First-principles data

Within LDA, a neutral Ga-site vacancy (VGa) (next to 10 Ga and 2 Mg) in rhombohedral MgGa₅ in R32 (Ga-rich limit, 24-atom supercell) (remark: doubtful: it includes the strain energy of another functional's geometry) is found to have an E_f of 0.33 eV.
A neutral Ni-on-Sn antisite in Y6NiSn2 in P-62m (27-atom cell, from the pure elements) was studied in GAM (remark: doubtful: it includes the strain energy of another functional's geometry), where its E_f equals 1.51 eV.
Within r2SCAN, a neutral Pd-site vacancy (VPd) in tetragonal Pt₂Pd in I4/mmm (Pd-rich limit, 27-atom supercell) is found to have an E_f of 1.08 eV.
A neutral native Ga interstitial (Gaᵢ) in monoclinic InGaAl₃P₅ in Cm (30-site supercell, all Δμ = 0 relative to the elemental phases) was studied in PBEsol, where its E_f equals 2.75 eV.
Within MACE-MPA-0 (machine-learned potential), a neutral Ba-site vacancy (VBa) (12-fold site) in orthorhombic Ba₅Bi₃O in Fmmm (36-site supercell, all Δμ = 0 relative to the elemental phases) (remark: doubtful) is found to have an E_f of 2.38 eV.
A neutral Ag-site vacancy (VAg) (11-fold site) in trigonal La₄Au₂Ag₃ in P3̄m1 (36-site supercell, all Δμ = 0 relative to the elemental phases) was studied in AM05 (remark: doubtful: it includes the strain energy of another functional's geometry), where its E_f equals 0.63 eV.
Within r2SCAN, a neutral Co vacancy (next to 1 Al, 2 Co and 9 Cu) in Co4Cu7Al in Cm (36-atom cell, from the pure elements) (remark: doubtful: it includes the strain energy of another functional's geometry) is found to have an E_f of 0.86 eV.
A neutral Au-on-Si antisite in V6AuSi in Pm-3 (32-atom cell, from the pure elements) was studied in r2SCAN, where its E_f equals 1.18 eV.
Within r2SCAN, a neutral Hf-on-Pt antisite defect (HfPt) in orthorhombic Hf₂Pt₂AlSb in Fdd2 (24-site supercell, all Δμ = 0 relative to the elemental phases) is found to have an E_f of 7.09 eV.
A neutral native N interstitial (Nᵢ) in orthorhombic In₆NP₅ in Pmm2 (24-site supercell, all Δμ = 0 relative to the elemental phases) was studied in SCAN+rVV10 (remark: doubtful: it includes the strain energy of another functional's geometry), where its E_f equals 1.62 eV.
Within PET-OMAD-S (machine-learned potential), a neutral Al-site vacancy (VAl) in tetragonal Pt₂CuAl₂ in P4/mbm (30-site supercell, all Δμ = 0 relative to the elemental phases) is found to have an E_f of 2.30 eV.
A neutral Ru-site vacancy (VRu) (site 4 of 4) in tetragonal Nb₃Ru₇Ir₂ in P4̄m2 (48-site supercell, all Δμ = 0 relative to the elemental phases) was studied in MS-B86bl (remark: doubtful: it includes the strain energy of another functional's geometry), where its E_f equals 2.63 eV.
A neutral P-on-Mn antisite defect (PMn) in tetragonal MnNi₅P in P4/mmm (28-site supercell, all Δμ = 0 relative to the elemental phases) was studied in PBEsol, where its E_f equals -0.85 eV.
Within PBEsol, a neutral Pb vacancy (next to 3 Se and 3 Te) in Pb4SSeTe2 in R-3m (32-atom cell, from the pure elements) is found to have an E_f of 2.13 eV.
A neutral Ti-site vacancy (VTi) (site 2 of 3) in rhombohedral Ti₃Mo₂Al₂C₃ in R3m (40-site supercell, all Δμ = 0 relative to the elemental phases) was studied in PBEsol, where its E_f equals 5.32 eV.
Neutral interstitial O (Oᵢ) in trigonal Ba₅Sr₂Au₂ in P3̄m1 (36-site supercell, all Δμ = 0 relative to the elemental phases) was studied in MACE-MPA-0 (machine-learned potential), where its E_f equals -5.48 eV.
Within SevenNet-l3i5 (machine-learned potential), neutral interstitial O (Oᵢ) in tetragonal Y₃Pt₁₂Sn in P4/mmm (32-site supercell, all Δμ = 0 relative to the elemental phases) is found to have an E_f of 0.32 eV.
A neutral Se-on-S antisite defect (SeS) (site 3 of 3) in monoclinic Mg₂Pb₂S₃Se in Pm (32-site supercell, all Δμ = 0 relative to the elemental phases) was studied in r2SCAN+SOC (remark: doubtful: it includes the strain energy of another functional's geometry), where its E_f equals 0.29 eV.
A neutral Se-on-Pb antisite defect (SePb) (site 2 of 2) in orthorhombic MgPb₂Sn₂Se₅ in Imm2 (30-site supercell, all Δμ = 0 relative to the elemental phases) was studied in PET-MAD-S 1.6 (machine-learned potential), where its E_f equals 2.14 eV.
Within MS0, a neutral Ag-site vacancy (VAg) in monoclinic CsAgSiAs₂ in C2/m (30-site supercell, all Δμ = 0 relative to the elemental phases) (remark: doubtful: it includes the strain energy of another functional's geometry) is found to have an E_f of 0.90 eV.
Neutral interstitial H (Hᵢ) in tetragonal Y₄InSe₃ in I4/mmm (32-site supercell, all Δμ = 0 relative to the elemental phases) was studied in BEEF-vdW (remark: doubtful: it includes the strain energy of another functional's geometry), where its E_f equals 0.35 eV.
A neutral Se-site vacancy (VSe) (site 6 of 7) in trigonal TaW₃SSe₇ in P3m1 (36-site supercell, all Δμ = 0 relative to the elemental phases) was studied in r2SCAN+rVV10, where its E_f equals 3.44 eV.
A neutral Zr-on-Ga antisite defect (ZrGa) in hexagonal Zr₄GaSnN₂ in P6̄m2 (32-site supercell, all Δμ = 0 relative to the elemental phases) was studied in r2SCAN (remark: doubtful), where its E_f equals 1.55 eV.
A neutral Sb-site vacancy (VSb) (next to 2 Se and 4 Te) in a sheet of Sb₂SeTe₂ (20-site supercell, all Δμ = 0 relative to the elemental phases) was studied in LDA (remark: doubtful: it includes the strain energy of another functional's geometry), where its E_f equals 2.05 eV.
A neutral Pd-site vacancy (VPd) in cubic TlPdF₃ in Pm3̄m (40-site supercell, all Δμ = 0 relative to the elemental phases) was studied in r2SCAN, where its E_f equals -0.67 eV.
A neutral Cu-site vacancy (VCu) (12-fold site) in hexagonal Cu₇Zn₂ in P6̄2m (Zn-rich limit, 27-atom supercell) was studied in LDA (remark: doubtful: it includes the strain energy of another functional's geometry), where its E_f equals 1.01 eV.
Within r2SCAN+SOC, a neutral Ta vacancy (11-fold site) in Ta10Ge5Si in F222 (32-atom cell, from the pure elements) (remark: doubtful: it includes the strain energy of another functional's geometry) is found to have an E_f of 2.42 eV.
A neutral Cu vacancy (site 2 of 2) in AgCu4F8 in C2/m (26-atom cell, from the pure elements) was studied in r2SCAN (remark: doubtful), where its E_f equals 0.64 eV.
Within PBEsol, a neutral K vacancy in K2Pd3Se4 in Fddd (36-atom cell, from the pure elements) is found to have an E_f of 2.49 eV.
A neutral Fe-on-Co antisite defect (FeCo) (next to 12 Co) in cubic FeCo₇ in Fm3̄m (Fe-rich limit, 32-atom supercell) was studied in PBEsol, where its E_f equals 0.05 eV.
A neutral Sn-on-Cd antisite in Pb2CdSnSe4 in P2/m (32-atom cell, from the pure elements) was studied in PBEsol, where its E_f equals 0.00 eV.
Within PBEsol, a neutral Ba-site vacancy (VBa) in tetragonal Ba₂Ta₅O₉ in P4/mmm (32-site supercell, all Δμ = 0 relative to the elemental phases) is found to have an E_f of 2.98 eV.